First-principles data

At the r2SCAN+rVV10 level, a Pca2_1 HfO2 (010) slab in vacuum (6 cation layers) (polar axis c, 2×1 cell, bare, doped with 1 Si for Hf per 53 Å² cell, dopants in the outermost cation layer at the face with the higher vacuum level before doping) (remark: not checked against measurements; the k-mesh can miss a band edge) shows an ionization potential, face with the higher vacuum level before doping of 7.98 eV, an ionisation energy at the face with the lower vacuum level before doping of 8.12 eV, an electron affinity on the side that had the higher vacuum level in the undoped film of 3.60 eV, an EA, face with the lower undoped vacuum level of 3.74 eV and a theoretical VBM–CBM gap (counting any surface states) of 4.38 eV.

At the one-shot HSE06 on r2SCAN+rVV10 orbitals and geometries level, a free-standing ZrO2 slab (parent phase: antipolar orthorhombic Pbca, orientation: (211), cation layers: 5) (HF adsorbed on both surfaces at 3 per 91 Å² each, indexed to lattice parameters 10.1, 5.3 and 5.1 Å) (remark: this method missed its lab check; sensitive to the arrangement of H; the k-mesh can miss a band edge) shows an ionisation potential from the bulk valence band maximum averaged over the two faces of 7.92 eV.